First-principles data

We ran optB88-vdW on SrGaAlSe4 in P4/nbm and found that its computed band gap is 1.8 eV.

We ran DFT-PBEsol on PdNi6Au3Sn2 in P-3m1 and found that its volume is 14 Å³ per atom.

When Cs2NaNF6 in Fm-3m (at 9 GPa) is calculated with DFT-PBEsol (remark: doubtful), the hole mass (harmonic mean over directions) is 6.179 m_e.

When Sc2CI2 in R-3m (started as C2/m) is calculated with rev-vdW-DF2, the energy relative to the P-3m1 structure is 0.62 meV/atom.

When unstrained Cu2ZnGeSe4 (tetragonal) is measured, the band gap is 1.63 eV. When stannite Cu2ZnGeSe4 in I-42m (uniaxial strain ∥ [110]: +2%) is calculated with DFT-PBEsol, the computed band gap is 0.0 eV.

When Zr6OsNi in I4/mmm is calculated with DFT-r2SCAN, the formation energy is -0.2 eV per atom.

When Y4ZrN5 in I4/m is calculated with PET-OMAD-S (machine-learned potential), the elastic constant C44 is 131.7 GPa, the Poisson's ratio (Hill average) is 0.210, the longitudinal speed of sound in a polycrystal is 7.744 km/s, the transverse speed of sound in a polycrystal is 4.689 km/s and the elastic Debye temperature is 646.1 K.

When Cu3AgCd2Si2O4Te4 in C2 is calculated with MACE-MPA-0 (machine-learned potential) (remark: doubtful: it relaxed to a cell whose proportions differ from the given one's by over 8%; without LO-TO splitting), the highest zone-center phonon frequency is 980 cm⁻¹.

We ran DFT (LDA) on β-CsSnBr3 (at the lattice parameters of CsPbBr3) and found that its computed band gap is 0.7 eV.

We ran DFT-r2SCAN on NbAu6Ag in C2/m (-3.6% uniaxial strain along [001], other dimensions held) and found that its density of states within about 0.2 eV of the Fermi level is 0.419 states/eV per atom, its energy relative to the unstrained cell is 14.44 meV/atom and its uniaxial stress, positive in tension is -7.569 GPa.

We ran DFT-r2SCAN on NaBaTiBiO6 in F-43m (-1% biaxial strain in the (001) plane) (remark: doubtful) and found that its hole mass (harmonic mean over directions) is 1.319 m_e.

When Ca2Ti2O5 in P4/mmm (at the lattice parameters of Sr2Ti2O5) is calculated with DFT-r2SCAN, the bulk modulus is 112 GPa.

We ran MS-B86bl on CoPd4Ga5 in P4/mmm (at the lattice parameters of CoPd4Al5) and found that its density of states within about 0.2 eV of the Fermi level is 0.377 states/eV per atom, its spin polarisation near the Fermi level is -3.16 % and its largest spin moment on one atom is 0.917 μB.

We ran DFT-PBEsol on Co3Ni5Ge4 in P3m1 and found that its formation energy is -0.3 eV per atom.

We ran DFT-PBEsol on LiMn3C in Pm-3m and found that its bulk modulus is 162 GPa.

When C3H20N4Te10 in Fmm2 is calculated with rVV10, the hole mass (harmonic mean over directions) is 1.142 m_e.